With r2SCAN+SOC, we obtain for tetragonal ordered CdSn$_{0.5}$Si$_{0.5}$As$_2$ (I$\bar{4}$) (remark: doubtful: it includes the strain energy of another functional's geometry) an enthalpy of formation of -0.2 eV per atom.
Calculations on chalcopyrite BeSiAs$_2$ with r2SCAN meta-GGA yield an enthalpy of formation of -0.3 eV per atom.
With PET-MAD-S 1.6 (machine-learned potential), we obtain for cubic TiIrMgAl (F$\bar{4}$3m) an enthalpy of formation of -0.6 eV per atom.
With DFT-LDA, we obtain for orthorhombic TaRuIrRh (Pmmm) (remark: doubtful: it includes the strain energy of another functional's geometry) an enthalpy of formation of -0.5 eV per atom.